Crystal & System & Theory & Remark & Result \\
\hline
zinc blende gallium monoarsenide & titanium substituting for gallium, most stable geometry for each charge state & hybrid DFT (HSE06) & a charge isn't stable at this strain & change in defect formation energy at +2% biaxial strain in the (001) plane, most favorable orientation, charge state -1, Fermi level at the VBM -235 meV \\
cubic diamond (carbon) & substitutional ruthenium atom, most stable geometry for each charge state & hybrid DFT (HSE06) & a charge isn't stable at this strain & change in defect formation energy at +2% biaxial strain in the (001) plane, most favorable orientation, charge state +1, Fermi level at the VBM -1040 meV \\
zinc blende Si₀.₅Ge₀.₅ & zinc substituting for silicon, ordered alloy, ground-state structure in each charge state & hybrid DFT (HSE06) & a charge isn't stable at this strain; not checked against measurements & formation energy relative to the unstrained crystal at +2% biaxial strain in the (001) plane, most stable orientation, defect charge 0 -138 meV \\
diamond-cubic germanium & phosphorus-phosphorus pair (P_Ge–P_Ge), most stable geometry for each charge state & hybrid DFT (HSE06) & the pair may not be bound; a charge isn't stable at this strain & change in defect formation energy at +2% biaxial strain in the (001) plane, most favorable orientation, charge state +2, Fermi level at the VBM 411 meV \\